Calculations on Mn4Cu3HoO12 in Im-3, #204 with r2SCAN+U yield an elastic constant (C11) of 360 GPa, an elastic constant (C12) of 154 GPa and an elastic constant (C44) of 113 GPa.
With r2SCAN shifted to the HSE06 gap, we obtain for BaSeO3 in P21/c an onset of direct absorption at 1 per μm of 5.62 eV, a calculated onset above band gap of 0.02 eV, an onset of direct absorption at 10 per μm of 6.08 eV, a direct absorption at 589 nm of 0.00 per μm and an efficiency of an ideal solar cell 0.5 μm thick by direct absorption of 0.0 %.
With r2SCAN+rVV10, we obtain for GaY3Se6 in Cmc2_1, #36 a formation energy of -1.81 eV per atom.
Calculations on Sn2Ga3RhSc3 in P-62m, #189 with DFT (r2SCAN) yield a states at Fermi level with spin-orbit coupling of 0.28 per eV per atom.
Calculations on Ba2YInS5 in Cmc21 with r2SCAN+rVV10 yield an elastic constant (C44) of 24.7 GPa, an elastic constant (C55) of 36.2 GPa and an elastic constant (C66) of 30.7 GPa.
Calculations on Zn2CoTi3 in P4/mmm, #123 with DFT (r2SCAN) yield an absorption of a small sphere in water (400 to 700 nm) of 12 μm²/μm³ and an absorption of a small sphere in water (700 to 1350 nm) of 4.7 μm²/μm³.
Calculations on GaTi4P in P4/mcc, #124 with DFT (r2SCAN) yield a unscreened plasma energy of free electrons of 2.91 eV, a least unscreened plasma energy over polarisations of 2.26 eV, a lowest plasmon of 18.11 eV, a sunlight absorbed by an opaque piece of 42 %, a daylight through a 10 nm film of 24 % and a width of hyperbolic range of 0.00 eV.
With DFT (r2SCAN), we obtain for ZnAl2SeS3 in P1 an electron density of states mass of 0.44 m_e, an effective density of conduction states at 300 K of 7.2e+18 per cm³, a distance to the next conduction band of 0.07 eV, a hole mass of 1.5 m_e, a hole density of states mass of 2.4 m_e and an effective density of valence states at 300 K of 9.1e+19 per cm³.
Calculations on Al3Zn2Y in C2/m, #12 with DFT (r2SCAN) yield an interband ε2 (3 eV) of 20 and an interband ε2 (5 eV) of 5.1.
With DFT (r2SCAN), we obtain for Au3Ba2Si in Pmm2, #25 (remark: metallic, and in good metals electrons carry most of the heat) an electronic thermal conductivity by Wiedemann Franz at 300 K (PBEsol) of 12 W/(m K), a bulk over shear modulus of 2.63, a longitudinal sound speed of 3.01 km/s, a transverse sound speed of 1.52 km/s, a mean sound speed of 1.70 km/s, a Debye temperature of 167 K and a minimum lattice thermal conductivity of 0.37 W/(m K).
Calculations on Ca2Li2Si2O7 in P6_122, #178 with DFT (r2SCAN) yield a mean Bader basin volume (Li) of 3.1 Å³, a mean Bader basin volume (Ca) of 12.1 Å³, a mean Bader basin volume (Si) of 2.8 Å³ and a mean Bader basin volume (O) of 16.9 Å³.
With r2SCAN + SOC, we obtain for Au2BaF8 in I422, #97 a valence spin splitting of 0.00 meV and a conduction spin splitting of 0.00 meV.
Calculations on Rb2YF5 in Pnma with DFT (r2SCAN) yield a field gradient Vzz (Rb) of 3.48 ×10²¹ V/m², a field gradient's asymmetry (Rb) of 0.63, a quadrupole coupling size (Rb) of 11.2 MHz, a highest NQR line (Rb) of 5.99 MHz, a field gradient Vzz (Y) of -5.92 ×10²¹ V/m² and a field gradient's asymmetry (Y) of 0.15.
Calculations on YbSi3 in I4/mmm with DFT (r2SCAN) yield a states at the Fermi level per eV per atom of its element (Yb 5d) of 0.33, a states at the Fermi level per eV per atom of its element (Yb 4f) of 0.71 and a states at the Fermi level per eV per atom of its element (Si 3p) of 0.30.
Calculations on HgCeF6 in Fm-3m, #225 with DFT (r2SCAN) yield a formation energy of -3.02 eV per atom.
Calculations on TiNbSn in Cmcm with DFT (r2SCAN) yield an elastic constant (C11) of 179 GPa, an elastic constant (C12) of 104 GPa, an elastic constant (C13) of 107 GPa, an elastic constant (C22) of 220 GPa, an elastic constant (C23) of 78.5 GPa and an elastic constant (C33) of 226 GPa.